Computed values

At the DFT (r2SCAN) level, Cu3Ag3PbSn3Si6P12 (space group R3m) shows a G-modulus of 40 GPa and a Young's modulus E of 101 GPa.
According to DFT (r2SCAN), rhombohedral TiWC2 (space group #166) has a G-modulus of 230 GPa and a Young's modulus E of 557 GPa.